1. single Pt adatom at a densely packed step edge of W(110): transition-state theory on RPBE with r2SCAN+rVV10's prefactor (remark: the same calculation in r2SCAN+rVV10 missed its lab check on barriers) Γ_edge per path for hops along the step foot at 25 °C 370000 s⁻¹, Γ_edge per path for hops along the step foot at 100 °C 8.1e+06 s⁻¹, Γ_edge per path for hops along the step foot at 250 °C 2.7e+08 s⁻¹, Γ_edge per path for hops along the step foot at 400 °C 1.9e+09 s⁻¹
2. Fe monomer at an A step (square microfacet) on Cu(111): transition-state theory on PBEsol with r2SCAN+rVV10's prefactor (remark: the same calculation in r2SCAN+rVV10 missed its lab check on barriers) Γ_edge per path for hops along the step foot at 25 °C 5.2e+06 s⁻¹, Γ_edge per path for hops along the step foot at 100 °C 7.4e+07 s⁻¹, Γ_edge per path for hops along the step foot at 250 °C 1.6e+09 s⁻¹, Γ_edge per path for hops along the step foot at 400 °C 8.4e+09 s⁻¹
3. single In adatom at a densely packed step edge of Rh(100): transition-state theory on RPBE with PBEsol's prefactor (remark: the same calculation in r2SCAN+rVV10 missed its lab check on barriers) Γ_edge per path for hops along the step foot at 25 °C 1.2e+07 s⁻¹, Γ_edge per path for hops along the step foot at 100 °C 1.4e+08 s⁻¹, Γ_edge per path for hops along the step foot at 250 °C 2.3e+09 s⁻¹, Γ_edge per path for hops along the step foot at 400 °C 1.1e+10 s⁻¹
4. lone Zr adatom on stepped Ti(0001) at the B step (triangular microfacet): transition-state theory on RPBE with PBEsol's prefactor (remark: the same calculation in r2SCAN+rVV10 missed its lab check on barriers) Γ_edge per path for hops along the step foot at 25 °C 5.5e+07 s⁻¹, Γ_edge per path for hops along the step foot at 100 °C 4.5e+08 s⁻¹, Γ_edge per path for hops along the step foot at 250 °C 4.9e+09 s⁻¹, Γ_edge per path for hops along the step foot at 400 °C 1.9e+10 s⁻¹